{"formula": "Ca₃AsTe", "sg": "I4/mmm, No. 139", "xc": "r²SCAN", "bulk elastic modulus [GPa]": 40}
{"formula": "NiPt₄Ga₂", "sg": "Ibam, No. 72", "xc": "r²SCAN", "formation energy from the elements [eV atom⁻¹]": -0.44}
{"formula": "Pt₂FeAl(112)", "sg": "I4/mmm, No. 139", "xc": "RPBE", "remark": "on (112), next to Fe", "RPBE activation energy for H₂ dissociation from the gas phase [eV]": 0.45, "RPBE transition-state energy for H₂ dissociation [eV]": 0.45}
{"formula": "RbKBa₅Nb₈O₂₆", "sg": "Imm2, No. 44", "xc": "r²SCAN", "volume [Å³ per atom]": 15.1}